DFT-r2SCAN gives Br_{i} in Al1 N2 Ti1 (I4_1/amd) (Br replaces N and the displaced N goes off-lattice (lowest-energy site), neighbours 3 Al/3 Ti/8 N) a Br LVM energy (lowest of 3 modes, fixed host) of 29 meV, an energy quantum of the second-highest of the three localised bromine vibrations with the host held fixed of 32 meV and an energy of the highest of the three local vibrational modes of Br in a frozen host lattice of 37 meV.
DFT-r2SCAN gives Br migration by the interstitial mechanism in Ni2Si (Pnma) (at rest Br takes a site of Si and pushes that atom out, at the highest saddle for diffusion in three dimensions, Br next to 7 Ni and 2 Si, host Si/Ni displaced off the lattice sites) a Br LVM energy (lowest of 3 modes, fixed host) of 17 meV, an energy quantum of the second-highest of the three localised bromine vibrations with the host held fixed of 23 meV and an energy of the highest of the three local vibrational modes of Br in a frozen host lattice of 27 meV.